Crystal	Case	Functional	Remark	Result
the aqueous cleavage of the Ge-Ge bond of GeH2(GeH3)-GeH3 (a cluster model of germanium) by water	1 further explicit water, in pure water, direct path with no adduct	ωB97M-V/C-PCM//B3LYP-D4	this method missed its lab check; the change with temperature is unreliable; a lower path may exist; ωB97M-V's barriers for Ge and SiGe are far above those from measured etch rates	log₁₀(k_TST/s⁻¹) per bond (pure H₂O, 80 °C) -16.5; log₁₀(k_TST/s⁻¹) per bond (pure H₂O, 160 °C) -12.2
cleavage of the Si–O bond in Si(CH3)(OH)2-OSiH3, a molecular model of low-k organosilicate glass, by the HF2⁻ ion in water	1 further explicit water, etchant at 1 mol/L, associative path	LC-ωPBE-D3(BJ)/SMD//B3LYP-D4	this method missed its lab check; the change with temperature is unreliable; with so few waters the barrier may be far off	log10 of the Eyring rate constant per bond (s⁻¹) at 80 °C and 1 M etchant 2.2
aqueous cleavage of the Ga-O bond of Ga(OH)2(H2O)-OSn(OH)3 (a cluster model of an oxide of In, Ga, Zn or Sn, such as IGZO or ITO) by oxalic acid	3 additional explicit waters, etchant concentration 1 mol/L, via initial coordination of the entering group to the metal	PBE0-D3(BJ)/SMD//B3LYP-D4	this method missed its lab check; the change with temperature is unreliable; the metal has fewer neighbors than in many solids, so may react far more easily than its film; the metal may hold too few waters; ωB97M-V's barriers on metals are below measured ones; forms with a further bridge, which can be much lower, were left out	log10 of the Eyring rate constant per bond (s⁻¹) at 80 °C and 1 M etchant 5.8
the aqueous cleavage of the Si-Ge bond of SiF3-Ge(SiH3)3 (a cluster model of SiGe) by F⁻	3 further explicit waters, etchant at 1 mol/L, associative path	LC-ωPBE-D3(BJ)/SMD//B3LYP-D4	this method missed its lab check; the change with temperature is unreliable; rough, as its top isn't a saddle; ωB97M-V's barriers for Ge and SiGe are far above those from measured etch rates	log10 of the Eyring rate constant per bond (s⁻¹) at 80 °C and 1 M etchant 6.7